Formula & Case & Functional & Remark & Result \\
\hline
a-SiO2 with a surface OH coverage of 4.1 per nm² & reaction [C2H3O2]* + Ti(NMe2)4 → NMe2* + [C2H3O2]Ti(NMe2)3 (Ti(NMe2)4 = tetrakis(dimethylamido)titanium) at a full inhibitor layer of acetic acid (bound by AcOH + OH* → C2H3O2* + H2O; 3.4 per nm²), 10 Pa gas pressure, 1.45 nm² cell & transition-state theory on r2SCAN+rVV10 & not checked against measurements; from a constrained structure, not a true saddle; one patch of a glass that a learned potential made; the separated products may be too high; the slab has a lower form; with estimated vibrations & log₁₀ of the net reaction rate per surface site (s⁻¹) at 150 °C, side reactions ignored -7.0; log₁₀ of the net reaction rate per surface site (s⁻¹) at 250 °C, side reactions ignored -6.9; log₁₀ of the net reaction rate per surface site (s⁻¹) at 350 °C, side reactions ignored -6.8 \\
amorphous Al2O3 with 7.2 OH per nm² & reaction O-H* + MoF6 → O-MoF5* + HF at a full inhibitor layer of bis(dimethylamino)dimethylsilane (bound by SiMe2(NMe2)2 + H* → SiC4H12N* + C2H7N; 1.8 per nm²), less one molecule per cell,, 1.11 nm² cell, gas at 10 Pa & transition-state theory on optB88-vdW//r2SCAN+rVV10 & not checked against measurements; one patch of a glass that a learned potential made; the slab has a lower form; with estimated vibrations & log₁₀ of the net reaction rate per surface site (s⁻¹) at 250 °C, side reactions ignored 4.1; log₁₀ of the net reaction rate per surface site (s⁻¹) at 400 °C, side reactions ignored 3.4; log₁₀ of the net reaction rate per surface site (s⁻¹) at 550 °C, side reactions ignored 2.7 \\
W(110) (clean surface) & reaction Hf(NMe2)4 → Hf(NMe2)3* + NMe2* (Hf(NMe2)4 = tetrakis(dimethylamido)hafnium) at a full inhibitor layer of pyridine (bound by pyridine → C5H4N* + ½ H2; 4.7 per nm²), less one molecule per cell,, 10 Pa gas pressure, 1.48 nm² cell & transition-state theory on rev-vdW-DF2//r2SCAN+rVV10 & not checked against measurements; the inhibitors move aside, over an unknown barrier; the product can fall back, so it assumes a further step that takes 1 s; with estimated vibrations & log₁₀ of the net reaction rate per surface site (s⁻¹) at 150 °C, side reactions ignored -29.8; log₁₀ of the net reaction rate per surface site (s⁻¹) at 250 °C, side reactions ignored -25.5; log₁₀ of the net reaction rate per surface site (s⁻¹) at 350 °C, side reactions ignored -23.5 \\
bare Ru(0001) & reaction Si(nBu)(OH)3 → Si(nBu)(OH)2* + OH* (Si(nBu)(OH)3 = butyltrihydroxysilane), 1.01 nm² cell, gas at 10 Pa & transition-state theory on rev-vdW-DF2//r2SCAN+rVV10 & this method missed its lab check on sticking probabilities; the product can fall back, so it assumes a further step that takes 1 s & log₁₀ of the net reaction rate per surface site (s⁻¹) at 150 °C, side reactions ignored 2.0; log₁₀ of the net reaction rate per surface site (s⁻¹) at 250 °C, side reactions ignored -1.1; log₁₀ of the net reaction rate per surface site (s⁻¹) at 350 °C, side reactions ignored -3.5; log₁₀ of the net reaction rate per surface site (s⁻¹) at 450 °C, side reactions ignored -5.3 \\
a-Si3N4 slab terminated by NH2 (4.3 nm⁻²) and NH (4.3 nm⁻²) & reaction [C2F3O2]* + Mo(CO)6 → [C2F3O2]Mo(CO)5* + CO at a full inhibitor layer of CF3COOH (bound by CF3COOH + NH2* → C2O2F3* + NH3; 3.4 per nm²), 10 Pa gas pressure, 1.16 nm² cell & transition-state theory on HSE06-D3(BJ)//r2SCAN+rVV10 & not checked against measurements; its edge-sharing tetrahedra may be unusually reactive; one patch of a glass that a learned potential made; the slab has a lower form; with estimated vibrations & log₁₀ of the net reaction rate per surface site (s⁻¹) at 150 °C, side reactions ignored -11.8; log₁₀ of the net reaction rate per surface site (s⁻¹) at 250 °C, side reactions ignored -9.6; log₁₀ of the net reaction rate per surface site (s⁻¹) at 350 °C, side reactions ignored -8.0 \\
amorphous HfO2 with 6.7 OH per nm² & reaction Hf(NMe2)4 → HfC8H24N4(H)* (in which the surface's O-H bond parts, with what it took from the surface in brackets; Hf(NMe2)4 = tetrakis(dimethylamido)hafnium) at a full inhibitor layer of butylphosphonic acid (bound by BuPO3H2 + OH* → PC4H10O3* + H2O; 3.3 per nm²), 1.19 nm² cell, gas at 10 Pa & transition-state theory on rev-vdW-DF2//r2SCAN+rVV10 & not checked against measurements; a product has no bond to the surface, and might desorb; an unconfirmed saddle; one patch of a glass that a learned potential made; the product can fall back, so it assumes a further step that takes 1 s; with estimated vibrations & log₁₀ of the net reaction rate per surface site (s⁻¹) at 150 °C, side reactions ignored -27.1; log₁₀ of the net reaction rate per surface site (s⁻¹) at 250 °C, side reactions ignored -25.9; log₁₀ of the net reaction rate per surface site (s⁻¹) at 350 °C, side reactions ignored -25.1 \\